According to r²SCAN+U, Mn2Ge3O8 [No. 12] has a centroid of the Mn-projected phonon DOS of 193 cm-1, a centroid of the Ge-projected phonon DOS of 284 cm-1 and a centroid of the O-projected phonon DOS of 490 cm-1.